According to HSE06 hybrid DFT, ordered Cs0.5K0.5NaSe (P21/m) has a mean bond length at the Se site for 4-fold coordination of 2.946 angstrom.
According to DFT (PBEsol), ordered Cd0.25Hg0.25Zn0.5Se (Pm) has a mean bond length at the Se site for 4-fold coordination of 2.549 angstrom.
At the HSE06 hybrid DFT level, ordered Mg0.4Cd0.6Se0.1S0.3Te0.6 (C2) shows a mean bond length at the Se site for 4-fold coordination of 2.682 angstrom and a mean bond length at the S site for 4-fold coordination of 2.592 angstrom.
At the r2SCAN meta-GGA level, ordered Mg0.5Cd0.25Hg0.25Te0.75Se0.25 (P1) shows a mean bond length at the Se site for 4-fold coordination of 2.651 angstrom.
At the DFT (PBEsol) level, Cd3ZnSTeSe2 (Amm2) shows a mean bond length at the Se site for 4-fold coordination of 2.604 angstrom.
According to r2SCAN meta-GGA, ordered FeTe0.75Se0.25S (Cm) has a mean bond length at the Se site for 4-fold coordination of 2.454 angstrom and a mean bond length at the Te site for 4-fold coordination of 2.533 angstrom.
According to HSE06 hybrid DFT, AgAlSeSO8 (Cm) has a mean bond length at the Se site for 4-fold coordination of 1.633 angstrom and a mean bond length at the S site for 4-fold coordination of 1.464 angstrom.
According to DFT (PBEsol), Mg4Zn2S4TeSe (Cm) has a mean bond length at the Se site for 4-fold coordination of 2.524 angstrom and a mean bond length at the Te site for 4-fold coordination of 2.680 angstrom.